First-principles data

formula, system, functional, remark, result
isolated neutral He–Xe diatomic system, "lowest electronic state found, head-on collision, by centre-of-mass energy", scalar-relativistic Hartree-Fock, the same calculation in r2SCAN missed its lab check on noble gases' repulsion below 80 eV, distance of closest approach (at 1 eV) 2.197 Å; distance of closest approach (at 3 eV) 1.842 Å; distance of closest approach (at 10 eV) 1.424 Å; distance of closest approach (at 30 eV) 1.038 Å; distance of closest approach (at 100 eV) 0.722 Å; distance of closest approach (at 300 eV) 0.4869 Å
isolated neutral Cl–Tc diatomic system, "lowest electronic state found, head-on collision, by centre-of-mass energy", scalar-relativistic MP2, not checked against measurements, distance of closest approach (at 1000 eV) 0.551 Å; distance of closest approach (at 3000 eV) 0.377 Å
isolated neutral As–Mo diatomic system, "lowest electronic state found, head-on collision, by centre-of-mass energy", scalar-relativistic r2SCAN, not checked against measurements, distance of closest approach (at 1000 eV) 0.621 Å; distance of closest approach (at 3000 eV) 0.4466 Å
isolated neutral H–Cd diatomic system, "lowest electronic state found, head-on collision, by centre-of-mass energy", scalar-relativistic LDA, not checked against measurements, distance of closest approach (at 1000 eV) 0.1969 Å; distance of closest approach (at 3000 eV) 0.1056 Å
isolated neutral Sr–Nb diatomic system, "lowest electronic state found, head-on collision, by centre-of-mass energy", scalar-relativistic LDA, not checked against measurements, distance of closest approach (at 1 eV) 2.011 Å; distance of closest approach (at 3 eV) 1.876 Å; distance of closest approach (at 10 eV) 1.666 Å; distance of closest approach (at 30 eV) 1.436 Å; distance of closest approach (at 100 eV) 1.157 Å; distance of closest approach (at 300 eV) 0.905 Å
isolated neutral Mn–Pd diatomic system, "lowest electronic state found, head-on collision, by centre-of-mass energy", scalar-relativistic CCSD(T), "not checked against measurements; less sure, as one determinant describes the pair poorly", distance of closest approach (at 3 eV) 1.713 Å; distance of closest approach (at 10 eV) 1.525 Å
isolated neutral Mn–Ba diatomic system, "lowest electronic state found, head-on collision, by centre-of-mass energy", scalar-relativistic Hartree-Fock, not checked against measurements, distance of closest approach (at 3000 eV) 0.4463 Å
an isolated pair of neutral Se and Ta atoms, "lowest electronic state found, head-on collision, by centre-of-mass energy", scalar-relativistic r2SCAN, not checked against measurements, distance of closest approach (at 1000 eV) 0.671 Å; distance of closest approach (at 3000 eV) 0.4964 Å
isolated neutral Xe–Ta diatomic system, "lowest electronic state found, head-on collision, by centre-of-mass energy", scalar-relativistic r2SCAN, not checked against measurements, distance of closest approach (at 300 eV) 1.011 Å; distance of closest approach (at 1000 eV) 0.751 Å; distance of closest approach (at 3000 eV) 0.553 Å
isolated neutral Ba–Au diatomic system, "lowest electronic state found, head-on collision, by centre-of-mass energy", scalar-relativistic MP2, not checked against measurements, distance of closest approach (at 1000 eV) 0.781 Å; distance of closest approach (at 3000 eV) 0.575 Å
isolated neutral Zn–I diatomic system, "lowest electronic state found, head-on collision, by centre-of-mass energy", scalar-relativistic LDA, not checked against measurements, distance of closest approach (at 1000 eV) 0.643 Å; distance of closest approach (at 3000 eV) 0.4598 Å
isolated neutral O–Sn diatomic system, "lowest electronic state found, head-on collision, by centre-of-mass energy", scalar-relativistic CCSD(T), not checked against measurements, distance of closest approach (at 1 eV) 1.423 Å; distance of closest approach (at 3 eV) 1.384 Å; distance of closest approach (at 10 eV) 1.290 Å; distance of closest approach (at 30 eV) 1.140 Å; distance of closest approach (at 100 eV) 0.906 Å; distance of closest approach (at 300 eV) 0.679 Å
isolated neutral He–Sb diatomic system, "lowest electronic state found, head-on collision, by centre-of-mass energy", scalar-relativistic Hartree-Fock, not checked against measurements, distance of closest approach (at 1 eV) 2.197 Å; distance of closest approach (at 3 eV) 1.749 Å; distance of closest approach (at 10 eV) 1.233 Å; distance of closest approach (at 30 eV) 0.957 Å; distance of closest approach (at 100 eV) 0.686 Å; distance of closest approach (at 300 eV) 0.462 Å
isolated neutral Be–Re diatomic system, "lowest electronic state found, head-on collision, by centre-of-mass energy", scalar-relativistic Hartree-Fock, "not checked against measurements; lacks spin-orbit coupling, which matters here", distance of closest approach (at 3 eV) 1.712 Å; distance of closest approach (at 10 eV) 1.346 Å; distance of closest approach (at 30 eV) 1.064 Å; distance of closest approach (at 100 eV) 0.800 Å
isolated neutral Li–In diatomic system, "lowest electronic state found, head-on collision, by centre-of-mass energy", scalar-relativistic ωB97M-V, not checked against measurements, distance of closest approach (at 1000 eV) 0.330 Å; distance of closest approach (at 3000 eV) 0.1976 Å
isolated neutral C–Sb diatomic system, "lowest electronic state found, head-on collision, by centre-of-mass energy", scalar-relativistic MP2, not checked against measurements, distance of closest approach (at 1 eV) 1.505 Å; distance of closest approach (at 3 eV) 1.441 Å; distance of closest approach (at 10 eV) 1.309 Å; distance of closest approach (at 30 eV) 1.125 Å; distance of closest approach (at 100 eV) 0.867 Å; distance of closest approach (at 300 eV) 0.642 Å
an isolated pair of neutral He and Rb atoms, "lowest electronic state found, head-on collision, by centre-of-mass energy", scalar-relativistic PBE0, not checked against measurements, distance of closest approach (at 1 eV) 1.955 Å; distance of closest approach (at 3 eV) 1.636 Å; distance of closest approach (at 10 eV) 1.286 Å; distance of closest approach (at 30 eV) 0.951 Å; distance of closest approach (at 100 eV) 0.641 Å; distance of closest approach (at 300 eV) 0.4293 Å
isolated neutral H–V diatomic system, "lowest electronic state found, head-on collision, by centre-of-mass energy", scalar-relativistic ωB97M-V, not checked against measurements, distance of closest approach (at 1 eV) 1.120 Å; distance of closest approach (at 3 eV) 1.030 Å; distance of closest approach (at 10 eV) 0.850 Å; distance of closest approach (at 30 eV) 0.639 Å; distance of closest approach (at 100 eV) 0.4353 Å; distance of closest approach (at 300 eV) 0.2803 Å
isolated neutral Xe–Re diatomic system, "lowest electronic state found, head-on collision, by centre-of-mass energy", scalar-relativistic Hartree-Fock, not checked against measurements, distance of closest approach (at 300 eV) 1.027 Å; distance of closest approach (at 1000 eV) 0.763 Å; distance of closest approach (at 3000 eV) 0.560 Å
an isolated pair of neutral Cr and Nb atoms, "lowest electronic state found, head-on collision, by centre-of-mass energy", scalar-relativistic Hartree-Fock, not checked against measurements, distance of closest approach (at 3000 eV) 0.4051 Å
isolated neutral K–Ba diatomic system, "lowest electronic state found, head-on collision, by centre-of-mass energy", scalar-relativistic r2SCAN, not checked against measurements, distance of closest approach (at 1 eV) 2.738 Å; distance of closest approach (at 3 eV) 2.326 Å; distance of closest approach (at 10 eV) 1.914 Å; distance of closest approach (at 30 eV) 1.548 Å; distance of closest approach (at 100 eV) 1.178 Å; distance of closest approach (at 300 eV) 0.876 Å
isolated neutral Mg–Lu diatomic system, "lowest electronic state found, head-on collision, by centre-of-mass energy", scalar-relativistic ωB97M-V, not checked against measurements, distance of closest approach (at 1 eV) 2.466 Å; distance of closest approach (at 3 eV) 2.141 Å; distance of closest approach (at 10 eV) 1.675 Å; distance of closest approach (at 30 eV) 1.336 Å; distance of closest approach (at 100 eV) 1.015 Å; distance of closest approach (at 300 eV) 0.753 Å
an isolated pair of neutral Mg and Mn atoms, "lowest electronic state found, head-on collision, by centre-of-mass energy", scalar-relativistic MP2, "not checked against measurements; less sure, as one determinant describes the pair poorly", distance of closest approach (at 1 eV) 2.483 Å; distance of closest approach (at 3 eV) 1.979 Å; distance of closest approach (at 10 eV) 1.508 Å; distance of closest approach (at 30 eV) 1.170 Å; distance of closest approach (at 100 eV) 0.890 Å
"Ar–Ar pair (neutral atoms, isolated)", "lowest electronic state found, head-on collision, by centre-of-mass energy", scalar-relativistic MP2, "the same calculation in r2SCAN missed its lab check on noble gases' repulsion below 80 eV; less sure, as one determinant describes the pair poorly", distance of closest approach (at 100 eV) 0.987 Å; distance of closest approach (at 3000 eV) 0.2936 Å